beta-trisilicon tetranitride [No. 176], +2% (10-10) biaxial strain, out-of-plane dimension fixed by PBEsol (remark: doubtful) -> energy relative to the unstrained cell 14.49 meV/atom
C₄NbTa₃ [No. 47], +0.75% uniaxial deformation along [001] by PBE -> energy relative to the unstrained cell 0.798 meV/atom, uniaxial stress, positive in tension 3.594 GPa
O₂₀RuTiV₄W₂ [No. 6], -1.2% uniaxial deformation along [001] by PBE -> energy relative to the unstrained cell 0.665 meV/atom, uniaxial stress, positive in tension -1.146 GPa
GeSc₄SnTe₈ [No. 21], +3% biaxial strain parallel to (001) by PET-OMAD-S (machine-learned potential) -> energy relative to the unstrained cell 13.27 meV/atom, mean in-plane stress, positive in tension 2.295 GPa
germanium monoselenide, 2D sheet, ε_biax = -2% in plane by PBE -> energy relative to the unstrained cell 6.509 meV/atom, mean in-plane stress, positive in tension -1.234 N/m
CGeSi₂ [No. 6], -2.25% (001) biaxial strain, out-of-plane dimension fixed by PBEsol (remark: doubtful) -> energy relative to the unstrained cell 15.92 meV/atom
Pb2ZrTiO6 [Imm2], +4.5% shear strain between [010] and [001] by PET-OMat-S+D3(BJ) (machine-learned potential) -> energy relative to the unstrained cell 4.124 meV/atom, shear stress 2.489 GPa
Mn2STe [R-3m], +1.2% uniaxial strain along [0001] by PET-OMat-S (machine-learned potential) -> energy relative to the unstrained cell 0.865 meV/atom, uniaxial stress, positive in tension 1.257 GPa
TaNb3As2P2 [Cm], +1% biaxial strain in the (001) plane by PBEsol -> energy relative to the unstrained cell 2.804 meV/atom, mean in-plane stress, positive in tension 2.852 GPa
Ag₂BaGa [No. 166], +0.5% biaxial strain parallel to (0001) by PET-MAD-S 1.6 (machine-learned potential) -> energy relative to the unstrained cell 0.540 meV/atom, mean in-plane stress, positive in tension 0.670 GPa
Al₂FeLa₃O₉ [No. 123], -1% biaxial strain parallel to (110) by SevenNet-0 (machine-learned potential) -> energy relative to the unstrained cell 2.548 meV/atom, mean in-plane stress, positive in tension -3.596 GPa
Ga₂InO₆Sc [No. 146], -1.5% biaxial strain parallel to (0001) by PET-MAD-S 1.6 (machine-learned potential) -> energy relative to the unstrained cell 6.557 meV/atom, mean in-plane stress, positive in tension -6.499 GPa
Ge₂SnTe₃ [No. 164], +2% biaxial strain parallel to (0001) by PET-OMat-S (machine-learned potential) -> energy relative to the unstrained cell 3.541 meV/atom, mean in-plane stress, positive in tension 0.986 GPa
Pb₃Se₂Te [No. 12], +2% (001) biaxial strain, out-of-plane dimension fixed by LDA -> energy relative to the unstrained cell 8.677 meV/atom, mean in-plane stress, positive in tension 2.275 GPa
AlGaN₂ [No. 166], +2% biaxial strain parallel to (0001) by PBEsol -> energy relative to the unstrained cell 13.53 meV/atom, mean in-plane stress, positive in tension 11.88 GPa
In5P3As2 [R3m], +0.5% uniaxial strain along [0001] by SevenNet-0 (machine-learned potential) -> energy relative to the unstrained cell 0.143 meV/atom, uniaxial stress, positive in tension 0.334 GPa